Crystal & System & Theory & Remark & Core-level Hf 4f7/2 binding-energy shift (relative to the substrate's own line) [eV] \\
\hline
F-terminated amorphous HfO$_2$ (6.7 F nm⁻²) & surface Hf atom (bonded to 5 F and O, and to Cl of the adsorbate; 1.8 Å below the adsorbate-free surface's top heavy atom) beside intact adsorbed ZrCl4, surface concentration Γ = 0.84 nm⁻² & HSE06 ΔSCF on r2SCAN+rVV10 geometries & its lab check passed, but had no case like this; one small patch, and a learned potential made the glass; the surface is metastable, as it has a lower form; a bond of the surface opens; less sure for a transition metal in a compound & 1.28 \\